Simulation summary

In₆Ga₂As₅Sb₃ (Cm), neutral V_Sb defect (site 1 of 3), 32-atom cell, from the pure elements
functional: HSE06
remark: doubtful: it includes the strain energy of another functional's geometry
E_f: 2.38 eV

Y₃GeC (Cmcm), neutral V_Ge defect, 30-atom cell, from the pure elements
functional: PBEsol
E_f: 2.73 eV

Sr₅Ga₂Al₃Sn (P-6m2), neutral Al_Ga defect, 33-atom cell, from the pure elements
functional: r2SCAN
E_f: 0.56 eV

Hf₂Pt₉Ga (P4/mmm), neutral V_Hf defect, 24-atom cell, from the pure elements
functional: HSE06
remark: doubtful: it includes the strain energy of another functional's geometry
E_f: 6.35 eV

BaCuBi (P6₃/mmc), neutral V_Ba defect, 24-atom cell, from the pure elements
functional: MS-B86bl
remark: doubtful: it includes the strain energy of another functional's geometry
E_f: 3.40 eV

CeNiAs (P-6m2), neutral Ce vacancy, 24-atom cell, from the pure elements
functional: PBEsol
E_f: 3.70 eV

SbAsO3, neutral Sb vacancy in a sheet, 30-atom cell, from the pure elements
functional: r²SCAN+D3(BJ)-ATM
E_f: 4.36 eV

PtSiSb (Pbca), neutral Pt_Si defect, 24-atom cell, from the pure elements
functional: HSE06
remark: doubtful: it includes the strain energy of another functional's geometry
E_f: 1.92 eV

CdAl₂SnO₆ (R3), neutral V_Al defect (site 1 of 2), 40-atom cell, from the pure elements
functional: mBEEF
remark: doubtful: it includes the strain energy of another functional's geometry
E_f: 11.68 eV

La₂Ni₄GeP₃ (P4mm), neutral V_La defect (next to 4 Ge, 4 La, 8 Ni and 6 P), 30-atom cell, from the pure elements
functional: vdW-DF-cx
remark: doubtful: it includes the strain energy of another functional's geometry
E_f: 4.92 eV

MgYPd5P2 (P4/mmm), neutral O interstitial, 36-atom cell, from the pure elements
functional: r2SCAN
E_f: -0.52 eV

PdSnS (Pca2₁), neutral Snᵢ defect, 24-atom cell, from the pure elements
functional: HSE06
remark: doubtful: it includes the strain energy of another functional's geometry
E_f: 4.02 eV

Y₄FeGa₁₂ (Im-3m), neutral V_Y defect, 34-atom cell, from the pure elements
functional: SevenNet-0 (machine-learned potential)
E_f: 2.26 eV

Ti₂WSi₂ (P4/mbm), neutral V_W defect, 30-atom cell, from the pure elements
functional: r²SCAN+SOC
remark: doubtful: it includes the strain energy of another functional's geometry
E_f: 2.67 eV

AlN (R3m), neutral V_N defect (site 1 of 5), 70-atom cell, N-rich
functional: PBEsol
E_f: 5.94 eV

NbMnRu₂ (P4/mmm), neutral Nb_Mn defect, 32-atom cell, from the pure elements
functional: r2SCAN
E_f: -0.21 eV

SrAu₂ZnGa (I-4m2), neutral Ga_Au defect, 25-atom cell, from the pure elements
functional: TM
remark: doubtful: it includes the strain energy of another functional's geometry
E_f: -0.01 eV

Hf₄SSe₄Te₃ (P1), neutral V_Se defect (site 2 of 4), 24-atom cell, from the pure elements
functional: HSE06+D3(BJ)
remark: doubtful: it includes the strain energy of another functional's geometry
E_f: 4.56 eV

Rb₃PoH (R-3m), neutral Rbᵢ defect, 35-atom cell, from the pure elements
functional: LDA
remark: doubtful: it includes the strain energy of another functional's geometry
E_f: 2.11 eV

ScCu₅ (F-43m), neutral V_Cu defect (16-fold site), 48-atom cell, Cu-rich
functional: r2SCAN
remark: doubtful: a label or description may not fit the structure that was computed
E_f: 1.27 eV

Sr₃P₂ (P-3m1), neutral V_Sr defect (12-fold site), 30-atom cell, P-rich
functional: r2SCAN
remark: doubtful: it relaxed to a cell whose proportions differ from the given one's by over 8%
E_f: 1.80 eV

HfZr₂TiN₄ (C2/m), neutral V_N defect (next to 1 Hf, 2 Ti and 3 Zr), 32-atom cell, from the pure elements
functional: PET-OMAD-S (machine-learned potential)
E_f: 3.05 eV

CdHg₄As₂I₄ (P2₁), neutral Hg_Cd defect, 44-atom cell, from the pure elements
functional: HSE06
remark: doubtful: it includes the strain energy of another functional's geometry
E_f: 0.96 eV

CaRuO4 (I41), neutral Ca vacancy, 24-atom cell, from the pure elements
functional: PBEsol
E_f: 6.80 eV